Computed values

When NaGd2Al3Si2O12 (space group I4_1/acd) is calculated with r²SCAN (remark: the magnetic order is undecided), the maximum local magnetic moment is 6.86 μ_B, the saturation magnetic polarisation Js is 0.00 T and the energy by which FM order is favored over the best competing order is 0.0 meV per magnetic atom. When SrHf2N3 (space group P-3m1) is calculated with r²SCAN, the magnetic moment per atom is 0.00 Bohr magnetons per atom. We ran HSE06 on BaSr2As2S6 (space group Cc) and found that its computed band gap is 2.97 eV. When Ba2CaMoO6 (space group I4/m) is calculated with r²SCAN, the volumetric mass density is 5.70 g/cc, the formation energy with respect to competing phases is -48 meV/atom and the cohesive energy of the solid is 5.83 eV/atom. We ran r2SCAN+rVV10 on GeTe (space group Pnma) and found that its volumetric mass density is 5.87 g/cc, its formation energy with respect to competing phases is 57 meV/atom and its cohesive energy of the solid is 3.29 eV/atom. In experiments on GeTe (R3m), the density is 6.2 g/cm³ (approximate) and the cohesive energy is 589 kJ/mol (heats of formation). When ScInAl2O6 (space group P-3m1) is calculated with r²SCAN, the volume per atom is 10.6 Å³/atom. When SrY3GaS3 (space group Pm-3m) is calculated with r²SCAN, the formation energy per atom is -1.94 eV/atom. We ran r²SCAN on Zr7TiNi7As8H (space group Pm) and found that its magnetic moment per atom is 0.00 Bohr magnetons per atom. We ran r²SCAN on the (001) surface of Th2Tc2CoNiSi4 (space group Ibam) and found that its specific surface energy is 1.65 J m-2. We ran r2SCAN+rVV10 on the (101) surface of Tl5Te3 (space group I4/mcm) and found that its specific surface energy is 0.36 J m-2. When Hf2Zr7InC8Sb (space group R3m) is calculated with r²SCAN, the formation energy per atom is -0.94 eV/atom. We ran DD-RSH-CAM with spin-orbit coupling on CsGaTe2 (space group C2/c) and found that its computed band gap is 2.81 eV.